Ca₂FeRuB₂ [P4̄m2] by r²SCAN+rVV10 → layer thickness d (between outermost atomic centres) 4.96 Å, single-layer strain on separation from the parent crystal -2.7 %, interlayer distance in the bulk crystal 8.16 Å, d_min (interlayer, atom to atom) 4.19 Å